A Ga atom (with a share of the trapped electrons; neighbours O at 1.88, 1.88 and 1.94 Å; nearest metal Ga at 2.58 Å; 1.59 Å from the defect) at an O vacancy (charge 0; the missing O was bonded to 1 In and 2 Ga; nearest metals Ga at 1.5 Å, Ga at 1.6 Å, In at 2.3 Å, In at 3.5 Å and Ga at 3.6 Å) in amorphous In-Ga oxide (In:Ga = 1:1) was studied in HSE06 on r²SCAN geometries (remark: such values missed their lab check; a learned potential made the glass; includes a lasting rearrangement of the glass), where its ⁷¹Ga quadrupole coupling C_Q (eQV_zz/h) equals 23.4 MHz and its electric field gradient asymmetry parameter equals 0.43.
A Ga atom (bonded to 4 O; 2.77 Å from the defect) at an O vacancy holding one H (charge +1; as H on metal; the missing O was bonded to 2 Ga and 1 Zn; nearest metals Ga at 1.7 Å, Zn at 1.8 Å, Ga at 2.8 Å, Zn at 3.4 Å and Ga at 3.7 Å) in a-InGaZnO4 (low density, 5.24 g/cc) was studied in DFT-r2SCAN (remark: such values missed their lab check; a learned potential made the glass; the structure isn't a minimum in HSE06; includes a lasting rearrangement of the glass), where its ⁷¹Ga quadrupole coupling C_Q (eQV_zz/h) equals 12.1 MHz and its electric field gradient asymmetry parameter equals 0.21.
A Ga atom (bonded to 4 O; 2.35 Å from the defect) at interstitial H (charge +1; as a hydroxyl; nearest metals Ga at 2.3 Å, Ga at 2.5 Å, Zn at 2.6 Å, In at 2.7 Å and Zn at 3.2 Å) in a-InGaZnO (In:Ga:Zn = 2:2:1) was studied in HSE06 on r²SCAN geometries (remark: such values missed their lab check; a learned potential made the glass), where its ⁷¹Ga quadrupole coupling C_Q (eQV_zz/h) equals 10.1 MHz.
Within DFT-r2SCAN, a Ga atom (bonded to 4 O; 3.09 Å from the defect) at an O vacancy holding one H (charge +1; as H on metal; the missing O was bonded to 3 Ga; nearest metals Ga at 1.8 Å, Ga at 1.8 Å, Ga at 2.6 Å, Ga at 3.1 Å and Ga at 3.4 Å) in amorphous Ga2O3 (remark: such values missed their lab check; a learned potential made the glass) is found to have a ⁷¹Ga quadrupole coupling C_Q (eQV_zz/h) of -13.1 MHz and an electric field gradient asymmetry parameter of 0.57.
Within HSE06 on r²SCAN geometries, a Ga atom (bonded to 4 O; 3.64 Å from the defect) at interstitial H (charge -1; as a hydroxyl; nearest metals Zn at 2.4 Å, In at 2.7 Å, Ga at 2.7 Å, Zn at 2.7 Å and In at 2.8 Å) in a-InGaZnO (In:Ga:Zn = 1:3:2) (remark: such values missed their lab check; a learned potential made the glass; metals trap two of the electrons, and in HSE06 such forms are almost never as stable as charge +1; includes a lasting rearrangement of the glass) is found to have a ⁷¹Ga quadrupole coupling C_Q (eQV_zz/h) of -14.7 MHz.
A Ga atom (bonded to 4 O; 3.24 Å from the defect) at an O vacancy (charge 0; the missing O was bonded to 1 In, 2 Ga and 1 Zn; nearest metals Ga at 1.6 Å, In at 1.6 Å, Zn at 1.9 Å, Ga at 3.2 Å and Ga at 3.2 Å) in a-InGaZnO (In:Ga:Zn = 1:2:1) was studied in DFT-r2SCAN (remark: such values missed their lab check; a learned potential made the glass; includes a lasting rearrangement of the glass), where its ⁷¹Ga quadrupole coupling C_Q (eQV_zz/h) equals 15.3 MHz and its electric field gradient asymmetry parameter equals 0.66.
Within DFT-r2SCAN, a Ga atom (bonded to 4 O; 3.78 Å from the defect) at an O vacancy (charge +2; the missing O was bonded to 1 Ga and 2 Zn; nearest metals Zn at 1.9 Å, Ga at 2.4 Å, Zn at 2.5 Å, Ga at 2.8 Å and Zn at 3.6 Å) in a-InGaZnO (In:Ga:Zn = 1:3:6) (remark: such values missed their lab check; a learned potential made the glass) is found to have a ⁷¹Ga quadrupole coupling C_Q (eQV_zz/h) of 16.5 MHz and an electric field gradient asymmetry parameter of 0.55.
Within HSE06 on r²SCAN geometries, a Ga atom (bonded to 4 O and 1 H; to 4 O without the defect; 1.83 Å from the defect) at interstitial H (charge -1; as H on metal; nearest metals Zn at 1.6 Å, Ga at 1.8 Å, In at 3.0 Å, In at 3.2 Å and Zn at 3.3 Å) in a-InGaZnO (In:Ga:Zn = 2:1:1) (remark: such values missed their lab check; a learned potential made the glass; usually not the lowest form at this charge) is found to have a ⁷¹Ga quadrupole coupling C_Q (eQV_zz/h) of 25.2 MHz.
Within LAK on r²SCAN geometries, a Ga atom (bonded to 5 O at 1.88 to 2.03 Å) in a-InGaZnO (In:Ga:Zn = 2:3:1) (defect-free quenched configuration #1) (remark: such values missed their lab check; a learned potential made the glass; the sign means little, as η is near 1) is found to have a ⁷¹Ga quadrupole coupling C_Q (eQV_zz/h) of 11.0 MHz.
A Ga atom (neighbours O at 1.89, 1.93, 1.94, 1.97 and 2.22 Å; nearest metal In at 2.99 Å; 2.28 Å from the defect) at interstitial H (charge +1; as a hydroxyl; nearest metals Ga at 2.3 Å, In at 2.5 Å, In at 2.5 Å, Ga at 2.7 Å and Ga at 2.9 Å) in a-InGaO (In:Ga = 1:2) was studied in DFT-r2SCAN (remark: such values missed their lab check; a learned potential made the glass), where its ⁷¹Ga quadrupole coupling C_Q (eQV_zz/h) equals 28.8 MHz and its electric field gradient asymmetry parameter equals 0.53.